Erbium incorporated on the silicon sublattice in alpha-silicon nitride (No. 159) (Wyckoff 6c, CN = 4 (N), d_avg = 1.74 Å) was studied in r²SCAN with HSE06 band edges (remark: a charge may not be stable; this method missed its lab check on levels), where its zero-phonon line for electron capture in charge state 0 equals 4.62 eV, its structural relaxation energy after a defect of charge 0 captures an electron equals 1.83 eV and its luminescence band width at 300 K for capture of an electron by the defect with charge 0 equals 0.87 eV.